Calculated properties

With r²SCAN, we obtain for β-Ga2O3 (100) contacted by TaPt3 a specific interface energy γ_i of 1.72 J/m². With r²SCAN, we obtain for Ge (110) contacted by VNi2Ga a specific interface energy γ_i of 0.76 J/m². Calculations on GaN (10-10) contacted by Pd3B with r²SCAN yield a specific interface energy γ_i of 1.53 J/m². With r²SCAN, we obtain for AlN (0001) contacted by ZrSi2 a specific interface energy γ_i of 1.04 J/m². Calculations on GaSb (110) contacted by VPt2 with r²SCAN yield a specific interface energy γ_i of 0.50 J/m². Calculations on AlN (0001) contacted by ErZn12 with r²SCAN yield a specific interface energy γ_i of 1.87 J/m². With r²SCAN, we obtain for Si (111) contacted by NiSi, with Ga segregated at the interface a specific interface energy γ_i of 1.13 J/m². Calculations on InAlAs2 (001) contacted by ZrB2 with r²SCAN yield a specific interface energy γ_i of 1.99 J/m².